Simulation summary

| Compound | Case | Method | Remark | Atomic s spin population ρs in the PAW sphere [electrons] | p-orbital spin population in the atom's PAW sphere [electrons] | d-orbital spin population in the atom's PAW sphere [electrons] |
|---|---|---|---|---|---|---|
| a-InGaZnO₄ model prepared by cooling at 270 K/ps | Ga atom (neighbours O at 1.84, 1.85, 1.87 and 1.88 Å; nearest metal Ga at 3.07 Å; 3.31 Å from the defect) at an O vacancy (charge +1; the missing O was bonded to 2 In and 1 Ga; nearest metals In at 1.1 Å, In at 2.4 Å, Ga at 2.9 Å, Ga at 3.3 Å and Zn at 3.7 Å) | HSE06 on r2SCAN geometries | a learned potential made the glass; the structure isn't a minimum in HSE06; this form is never the stable one in HSE06 | 0.002 | -0.001 | 0.002 |